{"compound": "AlN(10-10), with one F on each top Al and one H on each top N, after adsorbing 2.2 HF per nm²", "system": "cell area 0.93 nm²", "method": "r²SCAN+rVV10", "remark": "a rebuilt layer, which a real surface needn't reach; from a provisional projection", "mean F-Al ICOHP (added F bonded to 2 Al) [eV]": -5.19, "mean F-Al bond order ICOBI (added F bonded to 2 Al)": 0.39}
{"compound": "fluorinated α-Al₂O₃ (0001) surface with 15.3 bridging F/nm², after uptake of 2.9 HF/nm²", "system": "cell area 1.37 nm²", "method": "r²SCAN+rVV10", "remark": "a rebuilt layer, which a real surface needn't reach; from a provisional projection", "mean F-Al ICOHP (added F bonded to 3 Al, with at least one of those over 0.6 Å above it) [eV]": -3.86, "mean F-Al bond order ICOBI (added F bonded to 3 Al, with at least one of those over 0.6 Å above it)": 0.27}
{"compound": "F adsorbed on clean RuAl(110), coverage 12.0 nm⁻²", "system": "cell area 1.00 nm²", "method": "r²SCAN+rVV10", "remark": "a rebuilt layer, which a real surface needn't reach; from a provisional projection; r2SCAN+rVV10's magnetism here may be an artefact", "mean F-Al ICOHP (added F bonded to 2 Al) [eV]": -4.63, "mean F-Al bond order ICOBI (added F bonded to 2 Al)": 0.37}
{"compound": "F-covered Al(111) at a coverage of 14.5 F atoms/nm², starting from the clean surface", "system": "cell area 0.83 nm²", "method": "r²SCAN+rVV10", "remark": "a rebuilt layer, which a real surface needn't reach; from a provisional projection", "mean F-Al ICOHP (added F bonded to 2 Al, with at least one of those over 0.6 Å above it) [eV]": -4.82, "mean F-Al bond order ICOBI (added F bonded to 2 Al, with at least one of those over 0.6 Å above it)": 0.36}
{"compound": "F adsorbed on clean NiAl(110), coverage 4.3 nm⁻²", "system": "cell area 0.92 nm²", "method": "r²SCAN+rVV10", "remark": "a rebuilt layer, which a real surface needn't reach; from a provisional projection", "mean F-Al ICOHP (added F bonded to 2 Al) [eV]": -4.61, "mean F-Al bond order ICOBI (added F bonded to 2 Al)": 0.36}